Simulation summary

We ran DFT (r2SCAN) on an H atom (neighbours Ga at 1.64 Å (which has 4 O), In at 1.96 Å (4 O); nearest O at 2.54 and 2.55 Å) at an O vacancy holding one H (charge +1; as H on metal; the missing O was bonded to 1 In and 2 Ga; nearest metals Ga at 1.9 Å, In at 2.2 Å, Ga at 2.3 Å, Ga at 3.1 Å and Ga at 3.7 Å) in amorphous In-Ga oxide (In:Ga = 1:2) (remark: such values missed their lab check, which had only other elements; a learned potential made the glass) and found that its nuclear quadrupole coupling constant C_Q of ²H is 0.091 MHz and its EFG asymmetry parameter η is 0.02.
We ran HSE06 on r2SCAN geometries on an O atom (bonded to 1 In, 2 Ga and 1 Zn; 3.22 Å from the defect) at interstitial H (charge +1; as a hydroxyl; nearest metals Ga at 2.4 Å, In at 2.7 Å, Ga at 3.0 Å, Zn at 3.1 Å and Ga at 3.4 Å) in amorphous In-Ga-Zn oxide (In:Ga:Zn = 1:4:1) (remark: such values missed their lab check; a learned potential made the glass) and found that its C_Q (e²qQ/h) of ¹⁷O is -1.81 MHz.
When an O atom (neighbours Ga at 1.88 Å (which has 4 O), Ga at 1.91 Å (3 O), Ga at 1.95 Å (4 O); 2.7 Å from the defect) at an O vacancy holding one H (charge 0; as H on metal; the missing O was bonded to 3 Ga; nearest metals Ga at 1.9 Å, Ga at 2.1 Å, Ga at 2.1 Å, Ga at 3.1 Å and Ga at 3.6 Å) in amorphous-phase Ga$_{2}$O$_{3}$ is calculated with LAK on r2SCAN geometries (remark: a learned potential made the glass; this form is never the stable one in HSE06), the local s spin magnetization inside the PAW sphere is 0.013 electrons and the l = 1 projected spin population in the atom's PAW augmentation sphere is 0.042 electrons.
When Cl_O in amorphous In-Ga-Zn-O (In:Ga:Zn = 1:2:1) (O site originally coordinated by two Ga (1.84, 1.93 Å), one In (2.10 Å) and one Zn (2.30 Å)) is calculated with hybrid DFT (HSE06) (remark: a learned potential made the glass; not checked against measurements; one site in one model; includes a lasting rearrangement of the glass), the Fermi level, counted upwards from the conduction band minimum, at which the ion takes two electrons and parts into a neutral O vacancy and a distant ion (charge +1) is 0.40 eV.
When the F–N complex (F$_\text{O}$–N$_\text{O}$) in HfZrO$_{4}$ (space group Pc, #7) (polar orthorhombic phase, Hf and Zr in alternate (001) planes, charge +1, spin 1/2, on the O site with 1 Hf and 2 Zr at a mean 2.11 Å and the O site with 2 Hf and 1 Zr at a mean 2.11 Å, about C1 symmetry, nucleus: O with 2 Hf at 2.04 to 2.17 Å and 1 Zr at 2.16 Å, 2.63 Å from the atom with the most spin) is calculated with hybrid DFT (HSE06) (remark: this charge is never the stable one), the ¹⁷O isotropic hyperfine coupling constant is -17.1 MHz, the axial component of the ¹⁷O hyperfine tensor, (A∥ − A$_{iso}$)/2 is -8.08 MHz, the C$_{Q}$(¹⁷O) is 1.76 MHz, the EFG asymmetry parameter η is 0.29, the N↑ − N↓ in the atom's Voronoi cell is 0.047 electrons and the integrated s spin density inside the atomic PAW sphere is 0.002 electrons.
When S on O's site next to Zr on Si's site in α-quartz SiO2 (space group P3221) (charge +2) is calculated with DFT (r2SCAN), the net Bader charge of one oxygen atom located 1.5 Å from the centre of the defect is -1.32 e, the mean Bader charge on 2 O atoms at 2.2 Å from the defect centre is -1.38 e, the net Bader charge of one silicon atom located 2.9 Å from the centre of the defect is 3.11 e, the net Bader charge of one silicon atom located 3.1 Å from the centre of the defect is 3.21 e, the net Bader charge of one silicon atom located 3.4 Å from the centre of the defect is 3.22 e and the net Bader charge of one oxygen atom located 3.5 Å from the centre of the defect is -1.61 e.
We ran LAK on r2SCAN geometries on O-site-doped In$_{2}$O$_{3}$ (Ia-3) with [S]/([S] + [O]) = 1.04% (4.8×10²⁰ cm⁻³) (periodic dopants in charge state q = 0, undoped lattice parameters from r2SCAN, w/o SOC) (remark: not checked against measurements) and found that its ratio of free-carrier concentration in the host bands to dopant concentration is 0.00.
We ran r2SCAN+rVV10 on the band of the antisymmetric Hf-N stretch of N bonded to two C and Hf (mixed with the rock of CH3 bonded to N; symmetric N-C stretch of CH3 bonded to N; 2 modes per cell) at the reacting site after the step O-H* + Hf(NMe2)4 → O-Hf(NMe2)3* + HNMe2 on β-Si$_{3}$N$_{4}$(0001) with 6.0 OH/nm² and 6.0 NH/nm² (cell area 1.5 nm²) (remark: such values missed their lab check in r2SCAN+rVV10; the product may have lower forms) and found that its intensity-weighted average harmonic wavenumber is 542 cm^-1 and its ω$_{harm}$ (D in place of H) is 482 cm^-1.